First-principles data

Ta6Mo (C2/m), (201) surface by r²SCAN → E_surf 2.80 J m-2
Mg4CdTe5 (I-4), (312) facet by r2SCAN+rVV10 → E_surf 0.45 J m-2
BeHgSn2As4 (I-42m), (114) facet by r2SCAN+rVV10 (remark: may be polar) → E_surf 0.77 J m-2
YIn(BO3)2 (R-3), (10-14) facet by r²SCAN → E_surf 0.91 J m-2
Na2NiO2 (Cmc21), (131) surface, no spin by r2SCAN+rVV10 (remark: may be polar) → E_surf 1.21 J m-2
Cs2Te3 (Pnma), (011) facet by r²SCAN → E_surf 0.12 J m-2
orthorhombic MoF6, (001) facet by r2SCAN+rVV10 → E_surf 0.14 J m-2
Al2CS (I-42d), (101) facet by r2SCAN+rVV10 (remark: may be polar) → E_surf 2.00 J m-2